TaMo2B2 (space group P4/mbm), under biaxial strain of +1.6% in the (001) plane; DFT-HSE06; calculated band gap: 0.00 eV
Zr3AlC (space group Pm-3m); DFT-PBEsol; calculated band gap: 0.00 eV